Calculated properties

| crystal | theory | energy relative to the starting structure [eV] |
|---|---|---|
| Si: silicon with 1 P and 2 Sb added, and 4 Si removed, in charge state +2, structure 09649b | PBEsol | 0.90 |
| HfO2: the (−111) surface of monoclinic HfO2 with 2 F, 2 N, 1 O and 1 H added, structure a549ec | PBEsol | 0.05 |
| GaN: GaN with 3 F added and 1 Ga removed, in charge state +1, structure 39f9b2 | PBEsol | 0.19 |
| SiO2: α-quartz with 1 O and 3 H added, and 1 Si removed, structure ae33c9 | r2SCAN | -11.61 |
| Cu: the Cu(111) surface with 1 Cl, 2 O and 1 H added, structure b82a5c | PBEsol | 0.44 |
| MoS2: monolayer MoS2 with 1 Cl, 1 N and 1 H added, and 1 S removed, structure a8aef5 | PBEsol | -5.61 |
| Al2O3: α-Al2O3 with 1 Cl and 1 N added, and 3 O removed, structure e13791 | PBEsol | -0.17 |
| SiC: 4H-SiC with 2 C added and 1 Si removed, structure 8dca1e | PBEsol | -0.70 |